First-principles data

Within PBE, Mn2CoNi5 (space group Pmmm, No. 47) is found to have a density of states within about 0.2 eV of the Fermi level of 1.100 states/eV per atom, a spin polarisation near the Fermi level of 19.89 % and a largest spin moment on one atom of 2.847 μB.